Calculated properties

With r²SCAN, we obtain for monoclinic Rb$_{3}$(N$_{3}$)F$_{2}$ (space group C2/m, #12) a maximum n⁷p²/(ρv) for Brillouin scattering of 1184.1 10⁻⁹ m² s/kg.
With r²SCAN, we obtain for rhombohedral Mg$_{2}$InSbO$_{6}$ (space group R3, #146) a maximum n⁷p²/(ρv) for Brillouin scattering of 31.3 10⁻⁹ m² s/kg, a mean refractive index change per unit pressure of -2.75 10⁻³ per GPa, a maximum stress-optic coefficient of 3.5 per TPa and a maximum M$_{2}$ (longitudinal acoustic mode) of 1.50 10⁻¹⁵ s³/kg.
With r2SCAN+rVV10, we obtain for CaHgCl4 (space group P4/nbm) a maximum n⁷p²/(ρv) for Brillouin scattering of 159 10⁻⁹ m² s/kg, a mean refractive index change per unit pressure of 9.95 10⁻³ per GPa, a maximum stress-optic coefficient of 11.64 per TPa and a maximum M$_{2}$ (longitudinal acoustic mode) of 4.34 10⁻¹⁵ s³/kg.
Calculations on orthorhombic silver(I) metaphosphate (space group P2$_{1}$2$_{1}$2$_{1}$, #19) with r2SCAN+rVV10 yield a maximum n⁷p²/(ρv) for Brillouin scattering of 780 10⁻⁹ m² s/kg.
With r2SCAN+rVV10, we obtain for orthorhombic CsAgCdS$_{2}$ (space group Cmme, #67) a maximum n⁷p²/(ρv) for Brillouin scattering of 927.5 10⁻⁹ m² s/kg, a mean refractive index change per unit pressure of 34.44 10⁻³ per GPa, a maximum stress-optic coefficient of 21.85 per TPa and a maximum M$_{2}$ (longitudinal acoustic mode) of 57.4 10⁻¹⁵ s³/kg.
With r2SCAN+rVV10, we obtain for orthorhombic SrSbO$_{2}$Cl (space group Cmcm, #63) a maximum n⁷p²/(ρv) for Brillouin scattering of 245.8 10⁻⁹ m² s/kg, a mean refractive index change per unit pressure of 10.47 10⁻³ per GPa, a maximum stress-optic coefficient of 7.22 per TPa and a maximum M$_{2}$ (longitudinal acoustic mode) of 9.30 10⁻¹⁵ s³/kg.
With r2SCAN+rVV10, we obtain for KP8 (space group P2/c) a maximum n⁷p²/(ρv) for Brillouin scattering of 9534.8 10⁻⁹ m² s/kg, a mean refractive index change per unit pressure of 134.42 10⁻³ per GPa, a maximum stress-optic coefficient of 155.26 per TPa and a maximum M$_{2}$ (longitudinal acoustic mode) of 550.1 10⁻¹⁵ s³/kg.
With r2SCAN+rVV10, we obtain for Cs2PdS2 (space group Immm) a maximum n⁷p²/(ρv) for Brillouin scattering of 1013.3 10⁻⁹ m² s/kg, a mean refractive index change per unit pressure of 19.26 10⁻³ per GPa, a maximum stress-optic coefficient of 34.3 per TPa and a maximum M$_{2}$ (longitudinal acoustic mode) of 38.48 10⁻¹⁵ s³/kg.
Calculations on SrZnAsF (space group P4/nmm) with r2SCAN+rVV10 yield a maximum n⁷p²/(ρv) for Brillouin scattering of 111 10⁻⁹ m² s/kg, a mean refractive index change per unit pressure of -2.80 10⁻³ per GPa, a maximum stress-optic coefficient of 29.1 per TPa and a maximum M$_{2}$ (longitudinal acoustic mode) of 20.77 10⁻¹⁵ s³/kg.
Calculations on Rb2PdP2 (space group Cmcm) with r2SCAN+rVV10 yield a maximum n⁷p²/(ρv) for Brillouin scattering of 1782.4 10⁻⁹ m² s/kg, a mean refractive index change per unit pressure of 33.62 10⁻³ per GPa, a maximum stress-optic coefficient of 45.1 per TPa and a maximum M$_{2}$ (longitudinal acoustic mode) of 67.89 10⁻¹⁵ s³/kg.
With r2SCAN+rVV10, we obtain for tetragonal CsMgAs (space group P4/nmm, #129) a maximum n⁷p²/(ρv) for Brillouin scattering of 409.7 10⁻⁹ m² s/kg, a mean refractive index change per unit pressure of 15.62 10⁻³ per GPa, a maximum stress-optic coefficient of 22.22 per TPa and a maximum M$_{2}$ (longitudinal acoustic mode) of 50.1 10⁻¹⁵ s³/kg.
With r2SCAN+rVV10, we obtain for Zn(NO3)2 (space group R3) a maximum n⁷p²/(ρv) for Brillouin scattering of 218.8 10⁻⁹ m² s/kg, a mean refractive index change per unit pressure of 11.70 10⁻³ per GPa, a maximum stress-optic coefficient of 25.5 per TPa and a maximum M$_{2}$ (longitudinal acoustic mode) of 8.28 10⁻¹⁵ s³/kg.